[r²SCAN+SOC] SrY₂Al₉ (R3̄m), barium incorporated on the strontium sublattice (Ba_Sr), 1 in 4: electronic density of states near the Fermi level (within about 0.4 eV) = 0.419 states/eV per atom
[r²SCAN-L] Au₅In₃ (Cmcm), neutral indium-site vacancy (V_In) (9-fold site), 32-atom cell: electronic density of states near the Fermi level (within about 0.4 eV) = 0.339 states/eV per atom
[SG4] Mg₆CuGaO₈ (P4/mmm): electronic density of states near the Fermi level (within about 0.4 eV) = 0.048 states/eV per atom
[HSEsol] SrCu₂O₃ (Cmmm), bismuth incorporated on the copper sublattice (Bi_Cu), 1 in 12: electronic density of states near the Fermi level (within about 0.4 eV) = 0.225 states/eV per atom
[HSE12] Sn5Ge11 (Cm), Bi substituting for Sn (site 1 of 5), 1 in 15 (remark: doubtful): electronic density of states near the Fermi level (within about 0.4 eV) = 0.106 states/eV per atom
[HSE12s] TiMoSeTe₃ (P3m1), neutral tellurium-site vacancy (V_Te) (site 2 of 6), 36-atom cell (remark: doubtful: the cell, or its vacuum, may be too small for this result): electronic density of states near the Fermi level (within about 0.4 eV) = 0.154 states/eV per atom
[MS1] Li3Tl (Fm-3m), Sn substituting for Tl, 1 in 8: electronic density of states near the Fermi level (within about 0.4 eV) = 0.372 states/eV per atom
[HSE06] Ca₂Zn₂In (P4/mbm), magnesium incorporated on the indium sublattice (Mg_In), 1 in 6: electronic density of states near the Fermi level (within about 0.4 eV) = 0.489 states/eV per atom
[r²SCAN-L] UNi₄Zn (F4̄3m), lutetium incorporated on the uranium sublattice (Lu_U), 1 in 4: electronic density of states near the Fermi level (within about 0.4 eV) = 1.093 states/eV per atom
[r²SCAN+SOC] LaGaAl (P63/mmc): electronic density of states near the Fermi level (within about 0.4 eV) = 0.541 states/eV per atom
[PBEsol] W₂Cr₂CN₃ (P6̄m2), molybdenum incorporated on the tungsten sublattice (Mo_W), 25% Mo: electronic density of states near the Fermi level (within about 0.4 eV) = 0.551 states/eV per atom
[LDA] Ag₂CuAl₄ (Cm): electronic density of states near the Fermi level (within about 0.4 eV) = 0.315 states/eV per atom
[BEEF-vdW] CrMn2Co (Fm-3m), Zn substituting for Co, 1 in 8 (remark: doubtful): electronic density of states near the Fermi level (within about 0.4 eV) = 0.632 states/eV per atom, spin polarisation near the Fermi level = 26.95 %, total spin magnetic moment of the cell = 38.03 Bohr magnetons, maximum site-projected spin moment = 2.956 Bohr magnetons
[r2SCAN] Sc₈Si₃Te₄Se (R3̄m), neutral silicon interstitial (Siᵢ), 32-atom cell: electronic density of states near the Fermi level (within about 0.4 eV) = 0.402 states/eV per atom
[LDA] Y2NiZn7 (P-4m2), neutral Zn vacancy (site 5 of 5), 30-atom cell: electronic density of states near the Fermi level (within about 0.4 eV) = 0.611 states/eV per atom
[OFR2] Ti12InSn3 (Pmmm), neutral Ti vacancy (site 1 of 5), 32-atom cell: electronic density of states near the Fermi level (within about 0.4 eV) = 1.427 states/eV per atom